Computed values

ferrite (Fe) was studied in WC, where its density of states within about 0.4 eV of the Fermi level equals 0.916 states/eV per atom, its spin polarisation near the Fermi level equals 29.98 % and its largest spin moment on one atom equals 2.245 μB. In experiments on Fe (Im-3m), the ordered moment is 2.18 μB (for Fe, spin moment, 3d plus 4s, neutron diffraction).
Within DFT (PBEsol), the (100) face of tetragonal RhCuAl4 (I422) (slab thickness = 12.1 Å) (remark: doubtful) is found to have a density of states within about 0.2 eV of the Fermi level of 0.451 states/eV per atom.
Within DFT (PBEsol), the (010) face of orthorhombic Cd3In (Immm) (slab thickness = 8.3 Å) is found to have a calculated band gap of 0.00 eV.
The (110) face of tetragonal GeAlAsSe (P4/mmm) (slab thickness = 10.9 Å) was studied in rVV10, where its density of states within about 0.2 eV of the Fermi level equals 0.223 states/eV per atom.
A tellurium substitutional on selenium (site 2 of 2) in trigonal Cd3S2Se (P3m1) (1 out of 6) was studied in HSE06@PBE, where its calculated widest gap near the Fermi level equals 1.329 eV and its calculated gap between filled and empty levels equals 1.329 eV.
The (010) surface of CoNiSi2 (Pmn21) (15.6 Å film) was studied in r2SCAN meta-GGA, where its density of states within about 0.2 eV of the Fermi level equals 0.529 states/eV per atom.
Within DFT-LDA, the (010) face of monoclinic InGa4P5 (Cm) (slab thickness = 3.9 Å) is found to have a calculated band gap of 1.82 eV.
The (001) face of orthorhombic Hf2NbN3 (Immm) (slab thickness = 14.2 Å) was studied in revPBE, where its work function equals 2.84 eV.